Computed values

crystal & space group & functional & result \\
\hline
TaSi & Fm3̄m & optB88-vdW & density of states within about 0.2 eV of the Fermi energy 0.585 states/eV per atom; average vF 6.459 10⁵ m/s; isotropic shear modulus μ (Hill approximation) 73.06 GPa; Hill Young's modulus EH 190.0 GPa; single-crystal elastic constant C11 385.8 GPa; single-crystal elastic constant C12 44.97 GPa \\
CdCu₅O₆ & Cm & MACE-MPA-0 (machine-learned potential) & formation energy per atom -0.63 eV/atom \\